Computed values

Formula	Case	Functional	a_iso(¹¹B) [MHz]	Axial part b of the boron-11 hyperfine tensor (where A∥ = a + 2b) [MHz]	¹¹B quadrupolar coupling constant CQ [MHz]	Spin density integrated over the atom's Voronoi cell [electrons]
hexagonal boron nitride	O atom occupying a N lattice site paired with a Si atom occupying a B lattice site, at the measured lattice, charge +1, spin 1/2, about Cs symmetry, nucleus: B with 3 N at 1.42 to 1.47 Å, 2.65 Å from the atom with the most spin, mean of 2 alike	DD-PBE0 on HSE06 geometries	-1.34	0.74	3.71	0.006